{"formula": "hexagonal BaCl6Sr2", "sg": "#174", "xc": "rSCAN", "remark": "doubtful: it includes the strain energy of another functional's geometry", "mixing enthalpy with respect to P-62m BaCl2 and P-62m SrCl2 [meV atom⁻¹]": -0.490}